First-principles data

1. Gd₃Te₂Se₂ in C2/m, #12: r²SCAN+rVV10 magnetic moment 0.00 Bohr magnetons per atom
2. Rb₂Ga₂O(PO₄)₂ in P-1, #2: r²SCAN minimum P–O interatomic distance 1.49 Å, minimum Ga–O interatomic distance 1.76 Å, minimum Rb–O interatomic distance 2.82 Å
3. Tl3Mn2SnF9 in P-3m1: r²SCAN + spin-orbit coupling magnetocrystalline anisotropy constant -0.046 MJ/m³, anisotropy energy E_ani -0.036 meV per magnetic atom
4. LaPd₇As₂ in I4/mmm, #139: r²SCAN As 4s PDOS per atom integrated over occupied states 1.6, occupied As 4s band center relative to the Fermi level -12.19 eV, As 4p PDOS per atom integrated over occupied states 3.5, occupied As 4p band center relative to the Fermi level -4.87 eV
5. LiMgGaF₆ in P4₂nm, #102: r²SCAN computed minimum direct band gap 7.25 eV
6. FeAsS in P21/c: r²SCAN VB1–VB2 splitting 0.00 eV
7. Ca₅In₄Ga in P4/mmm, #123: r²SCAN Ga 4p PDOS per atom integrated over occupied states 2.7, occupied Ga 4p band center relative to the Fermi level -1.44 eV
8. Ag₂Ga₈Al in C2/m, #12: r²SCAN product of resistivity and electron mean free path along the least favourable axis 19.0 ×10⁻¹⁶ Ω m²
9. Cu₃Ag in Pmmm, #47: r²SCAN Cu 3d contribution to N(E_F) in states per eV per Cu atom 0.092, Ag 4d contribution to N(E_F) in states per eV per Ag atom 0.048
10. TiPd₈Al₂ in Immm, #71: r²SCAN ratio of absorption cross-section to particle volume for a small sphere suspended in water at wavelengths of 400 to 700 nm 11 μm²/μm³, ratio of absorption cross-section to particle volume for a small sphere suspended in water at wavelengths of 700 to 1350 nm 4.0 μm²/μm³
11. ErAcPdSe₃ in P2₁/m, #11: r²SCAN+rVV10 minimum Pd–Se interatomic distance 2.55 Å, minimum Er–Se interatomic distance 2.75 Å, minimum Ac–Se interatomic distance 3.09 Å
12. Nb4GeC3 in P63/mmc: r²SCAN real part of the dielectric function at 633 nm -2.4, imaginary part of the relative permittivity at 633 nm 27